DFT results

When InPt6Zr (space group P4/mmm) is calculated with r²SCAN, the volume is 16 Å³/atom.